Calculated properties

Task: estimate the r2SCAN+U result for UNb2O7 (#63).
Answer: volume-normalized absorption cross section of a small nanosphere in water (400–700 nm) 2.0 μm²/μm³ and volume-normalized absorption cross section of a small nanosphere in water (700–1350 nm) 1.8 μm²/μm³

Task: estimate the r²SCAN result for the 121Sb Mössbauer spectrum of SrAu2Sb (#63).
Answer: Sb isomer shift relative to InSb -0.60 mm/s, quadrupole coupling eQV_zz at the Sb site -4.14 mm/s, main component V_zz of the EFG tensor at Sb 9.45 ×10²¹ V/m² and (V_xx − V_yy)/V_zz at the Sb site 0.95

Q: What does r²SCAN give for TaNbCrFe (#216)?
A: The CIE L* is 84, the CIELAB a* is -1, the CIELAB yellow-blue coordinate b* is 4 and the C*_ab is 4.

Q: What does r²SCAN give for La2Rh4PtAs3 (P-4m2)?
A: The ⟨q_Bader⟩(La) is 1.58 e, the ⟨q_Bader⟩(Rh) is -0.45 e, the ⟨q_Bader⟩(Pt) is -0.67 e and the ⟨q_Bader⟩(As) is -0.23 e.

Q: What does r²SCAN give for Fe3Co3Si2 (#47)?
A: The N_3d(E_F) of Fe in states/(eV·Fe atom) is 0.24, the N_3d(E_F) of Co in states/(eV·Co atom) is 0.22 and the N_3p(E_F) of Si in states/(eV·Si atom) is 0.18.

Q: What does r²SCAN give for ScZr2Ni4Si4 (#71)?
A: The interband contribution to ε_2 at 3 eV is 15 and the interband contribution to ε_2 at 5 eV is 11.

Q: What does r²SCAN give for Mg14ZnAl (P-6m2) (remark: metallic, and in good metals electrons carry most of the heat)?
A: The K/μ is 1.86, the longitudinal sound velocity v_L is 5.93 km/s, the transverse sound velocity is 3.32 km/s, the Debye velocity is 3.70 km/s, the Debye characteristic temperature is 396 K and the κ_L,min is 0.91 W/m·K.

Q: What does r²SCAN give for LaPaN2Se (I4mm)?
A: The ΔE(VB1–VB2) is 0.00 eV.

Task: estimate the r2SCAN+rVV10 result for FrH2Cl3 (#15).
Answer: hole effective mass perpendicular to the ab plane 2.0 m0, a-axis hole mass m_h,a 6.3 m0 and effective hole mass parallel to b 6.4 m0

Q: What does r²SCAN give for Zr4TaGa3 (I4/mcm)?
A: The formation enthalpy is -0.56 eV atom⁻¹.

Q: What does r²SCAN give for Cu6ZnGe (P-6m2)?
A: The main component V_zz of the EFG tensor at Zn is -0.61 ×10²¹ V/m², the (V_xx − V_yy)/V_zz at the Zn site is 0.00, the magnitude of e²qQ/h at the Zn site is 1.79 MHz, the highest-frequency Zn NQR line is 0.538 MHz, the main component V_zz of the EFG tensor at Ge is -0.77 ×10²¹ V/m² and the (V_xx − V_yy)/V_zz at the Ge site is 0.00.

Q: What does r²SCAN give for Ca2Pt4GaGe3 (P-4m2)?
A: The interband contribution to ε_2 at 0.5 eV is 89, the interband contribution to ε_2 at 0.75 eV is 57, the interband contribution to ε_2 at 1 eV is 40, the interband contribution to ε_2 at 1.25 eV is 25, the interband contribution to ε_2 at 1.5 eV is 20 and the interband contribution to ε_2 at 2 eV is 13.